Calculated properties

Pd$_{8}$ON$_{15}$ in P1, No. 1 (distant dopant pair) was studied in DFT-LDA (remark: doubtful: it includes the strain energy of another functional's geometry), where its interaction energy of the pair (negative for attraction) equals 0.082 eV.
The (010) surface of LaBiO3 in P21/c (12.7 Å film) was studied in TASK (remark: doubtful: the cells may differ in a second way, such as a distortion that only some of them made, so their differences needn't come from the stated change), where its electron affinity equals 1.08 eV.
Within BEEF-vdW, TaFeTe$_{3}$ in P2$_{1}$/m, No. 11 is found to have a magnetic moment of 0.37 μB per atom.
Within r²SCAN, a neutral Zn-on-Pd antisite in FeRhPdZn in F-43m (32-atom cell) is found to have a mean outward shift of the defect site's first shell of neighbours of 0.004 Å and a largest shift of a host atom of 0.025 Å.
A neutral V$_{\mathrm{Sn}}$ center in Cr$_{2}$SnTe$_{4}$ in I4$_{1}$/amd, No. 141 (28 atoms per supercell) was studied in AM05 (remark: doubtful: the moment doesn't fit the electron count, so bands are partly filled on this k-mesh), where its computed gap between filled and empty levels equals 0.000 eV.
A Ti$_{\mathrm{Hf}}$ center in HfZrO$_{4}$ (HZO) in I4$_{1}$md, No. 109 (substituted fraction x = 1/4) was studied in r²SCAN, where its computed widest gap near the Fermi level equals 3.994 eV and its computed gap between filled and empty levels equals 3.994 eV.
Al$_{4}$PAs$_{2}$Sb(100) surface in I$\bar{4}$2m, No. 121 (5.7 Å slab) was studied in DFT-LDA (remark: doubtful: it includes the strain energy of another functional's geometry), where its surface energy equals 0.57 J/m².
A Co$_{\mathrm{Ni}}$ center in Ni$_{6}$Ca$_{2}$GeC in R$\bar{3}$m, No. 166 (substituted fraction x = 1/24) was studied in GGA-PBEsol, where its density of states within about 0.4 eV of the Fermi level equals 0.525 states/eV per atom.